{"formula": "monoclinic CaFeF5", "sg": "P2_1/c", "case": "(10-4) face, outermost layer 2 F, subsurface CaFeF", "xc": "r2SCAN+U", "filled surface-state level above Ev [eV]": 0.16, "energy of the lowest unoccupied surface state below the CBM [eV]": 0.11, "direction-averaged surface stress (tensile positive) [N/m]": 0.3}
{"formula": "orthorhombic CaSnO3", "case": "La substitutional on Ca (LaCa), in the growth limit that most favours this defect", "xc": "r2SCAN with HSE06 band edges", "remark": "further charges may be stable", "formation energy (EF = Eg/2) [eV]": -1.00}
{"formula": "baddeleyite-type HfO2", "case": "Sn-Ti pair (SnHf–TiHf)", "xc": "DFT-r2SCAN", "metastable E(-/2-) - E_VBM [eV]": 3.92, "metastable E(2-/3-) - E_VBM [eV]": 3.92}
{"formula": "triclinic Bi2S6O21", "sg": "P-1", "case": "(100) face, outermost layer 2 O (out of SO2), subsurface O (out of SO), O, S (out of SO), S (out of SO2) and 2 O, from the bulk band edges", "xc": "DFT-r2SCAN", "valence band maximum below the vacuum level [eV]": 8.82}
{"formula": "triclinic LiInNb3Cl9", "sg": "P-1", "case": "(001) face, outermost layer In, subsurface Cl", "xc": "DFT-r2SCAN", "direction-averaged surface stress (tensile positive) [N/m]": -0.2}
{"formula": "calcite-type MgCO3", "case": "Tm substitutional on Mg (TmMg)", "xc": "r2SCAN with HSE06 band edges", "remark": "4f levels left out", "E(+/0) - E_VBM [eV]": 5.71, "E_CBM - E(+/0) [eV]": 1.45, "E(0/-) - E_VBM [eV]": 5.97, "E_CBM - E(0/-) [eV]": 1.19}
{"formula": "BaHf(PO4)2", "sg": "P-3m1", "case": "N on O's site, site 6i at 0.18 0.82 0.33", "xc": "DFT-HSE06", "remark": "The perfect crystal gains by a distortion that a defect or a carrier set off in another calculation, so it is probably unstable at 0 K, and these numbers are for the undistorted form", "E(+/0) - E_VBM [eV]": 1.38, "E_CBM - E(+/0) [eV]": 4.88, "E(0/-) - E_VBM [eV]": 2.44, "E_CBM - E(0/-) [eV]": 3.82}
{"formula": "hexagonal AgCuAl2O4", "sg": "P-6m2", "xc": "DFT-r2SCAN", "energy above the ground-state hull [meV per atom]": 27, "cohesive energy [eV atom⁻¹]": 5.40, "calculated density [g/cm³]": 5.74}
{"formula": "zinc-blende BeS", "sg": "F-43m", "case": "self-trapped electron", "xc": "DFT-r2SCAN", "remark": "no self-trapped carrier was found", "polaron binding energy [eV]": 0.00}
{"formula": "4H-SiC", "case": "Ga-vacancy pair (GaSi–VSi)", "xc": "DFT-HSE06", "remark": "Ga_Si–v_Si(-4) may not be converged; Ga_Si–v_Si can rearrange into a lower defect; shallow levels aren't counted", "most negative stable charge state [e]": -4}
{"formula": "zincite (ZnO)", "case": "Cu-F pair (CuZn–FO)", "xc": "DFT-r2SCAN", "Eb (Cu_Zn^{0} + F_O^{+} → (Cu_Zn-F_O)^{+}, positive if bound) [eV]": 0.39}
{"formula": "trigonal Li2ZrF6", "case": "(10-10) face, outermost layer LiF2, subsurface ZrF2, from the bulk band edges", "xc": "DFT-HSE06", "electron affinity (EA) [eV]": 1.45}
{"formula": "B19 Mg0.5Cd0.5", "case": "(100) face, outermost layer MgCd, subsurface MgCd", "xc": "DFT-r2SCAN", "perpendicular relaxation of the outermost magnesium atoms away from the slab's central plane [Å]": 0.12, "perpendicular relaxation of the outermost cadmium atoms away from the slab's central plane [Å]": 0.11}
{"formula": "zinc-blende BAs", "case": "Ti diffusing interstitially, +1 charge state, unpaired electrons: 3", "xc": "RPA+ on HSE06's orbitals", "remark": "If the spin changes on the way, to 1 unpaired electrons, the barrier in r2SCAN could be as low as 2.75 eV; If the spin changes on the way, to 1 unpaired electrons, the barrier in HSE06 could be as low as 2.76 eV; this method missed its lab check", "migration barrier in all three dimensions [eV]": 3.37}
{"formula": "tetragonal AgCu2SbTe4", "sg": "I-42m", "case": "(101) face, outermost layer a half layer of Ag, subsurface Te", "xc": "r2SCAN+rVV10", "direction-averaged surface stress (tensile positive) [N/m]": -0.3}
{"formula": "tetragonal AgCuIn2Se4", "sg": "I-4", "case": "(001) face, outermost layer a half layer of Se, subsurface CuIn and, on the other side, outermost layer a half layer of Se, subsurface AgIn", "xc": "r2SCAN+rVV10", "averaged surface energy E_surf [J/m²]": 0.75, "average of the principal surface stresses (mean of both faces, tension positive) [N/m]": 0.7}
{"formula": "monoclinic RhGeS3", "sg": "C2/m", "xc": "r2SCAN+rVV10", "V/N [A^3/atom]": 20.0}
{"formula": "cubic NbN", "sg": "Fm-3m", "case": "dilute Hf substitutional on Nb (HfNb)", "xc": "DFT-r2SCAN", "solution energy at the solubility limit [eV]": -0.41, "ΔV [Å³ per solute atom]": 2.9}
{"formula": "monoclinic Cu2HgGeTeS3", "sg": "Cm", "case": "(110) face, outermost layer a half layer of Hg, subsurface S, from the bulk band edges", "xc": "DFT-HSE06", "electron affinity (EA) [eV]": 4.76}
{"formula": "double perovskite Ba2CaTeO6", "case": "(100) face, outermost layer O, subsurface 2 Ba, from the bulk band edges", "xc": "DFT-HSE06", "valence band maximum below the vacuum level [eV]": 5.41}
{"formula": "tetragonal Ag2PdF6", "sg": "P4_2/mnm", "case": "(001) face, outermost layer Ag, subsurface 2 F", "xc": "DFT-r2SCAN", "direction-averaged surface stress (tensile positive) [N/m]": 0.1}
{"formula": "orthorhombic HfZr2N", "sg": "Cmc2_1", "xc": "DFT-r2SCAN", "shortest Hf–N distance [Å]": 2.20, "shortest Zr–N distance [Å]": 2.28}
{"formula": "theta-Al2O3", "sg": "C2/m", "case": "Mg on Al's site next to a vacancy of Al", "xc": "PBE0", "remark": "Mg_Al–v_Al can rearrange into a lower defect", "E(-/2-) - E_VBM [eV]": 1.79}
{"formula": "orthorhombic MgSiN2", "case": "H in an interstitial position (H_i), in the growth limit that most favours this defect", "xc": "r2SCAN with HSE06 band edges", "formation energy (EF = Eg/2) [eV]": 2.26}